First-principles data

cubic BaK (Pm-3m)
functional: r2SCAN+D4
remark: doubtful: it includes the strain energy of another functional's geometry
ΔH_mix from the Im-3m end members K and Ba: 157.6 meV/atom